Simulation summary

- cubic Sm4IrTl (space group F-43m), (111) surface plane: r2SCAN surface energy 0.99 J/m²
- Sn3GeTe4 (space group R3m): r2SCAN+rVV10 density 6.25 g/cm³, energy above competing phases 19 meV/atom, cohesive energy 3.27 eV/atom
- rhombohedral Bi4SeS2 (space group R-3m): r2SCAN+D4 bulk modulus 35 GPa
- orthorhombic K2Ce2S5 (space group Cmce): r2SCAN+rVV10 density 3.83 g/cm³, energy above competing phases 41 meV/atom, cohesive energy 4.78 eV/atom